ωB97X-D3(BJ) run on the gas-phase reaction SiCl3(CH2CH2CH3) + cyclo[NHSiH2NHSiH2] → SiCl2(CH2CH2CH3)(cyclo[NSiH2NHSiH2]) + HCl, second reactant: a molecular model of a silazane ring of two Si; surface modeled: silicon nitride (remark: a structure keeps a stray imaginary mode) finished: reacting H-N bond distance in reactant 2 = 1.00 Å, Mayer's bond order for the reacting hydrogen-nitrogen bond in the second-listed reactant = 0.96